Simulation summary

Ac3N2 (R-3m)
functional: DFT (r2SCAN)
net moment: 0.00 μB/atom

trigonal Bi2Mg3
functional: DFT (r2SCAN)
density: 5.84 g/cm³
energy above competing phases: 7 meV/atom
cohesive energy: 2.26 eV/atom
experiment: density = 5.945 g/cm³ (298 K)